Computed values

cubic Laves phase Rh2Sr
functional: r²SCAN
interband ε_2 at 0.5 eV: 66
interband ε_2 at 0.75 eV: 55
interband ε_2 at 1 eV: 48
interband ε_2 at 1.25 eV: 42
interband ε_2 at 1.5 eV: 40
interband ε_2 at 2 eV: 18

CoIn4 (space group Im-3m, No. 229)
functional: r²SCAN
interband ε_2 at 0.5 eV: 32
interband ε_2 at 0.75 eV: 21
interband ε_2 at 1 eV: 18
interband ε_2 at 1.25 eV: 13
interband ε_2 at 1.5 eV: 16
interband ε_2 at 2 eV: 20

NbW8 (space group I4/mmm, No. 139)
functional: r²SCAN
interband ε_2 at 3 eV: 20
interband ε_2 at 5 eV: 21

AgIn2La (space group I4/mmm, No. 139)
functional: r²SCAN
interband ε_2 at 3 eV: 7.9
interband ε_2 at 5 eV: 6.6